Calculated properties

According to PBEsol on HSE06 geometries, a pair made of a vacancy on the N sublattice and a Cd substitutional on Ga in alpha-gallium nitride (charge +1, spin 1/2, about Cs symmetry, nucleus: Ga with 4 N at 1.93 to 1.99 Å, 6.23 Å from the atom with the most spin, mean of 2 alike) (remark: this charge is never the stable one) has a ⁶⁹Ga quadrupole coupling constant of 12.4 MHz and an atomic spin population (Voronoi partitioning) of 0.004 electrons.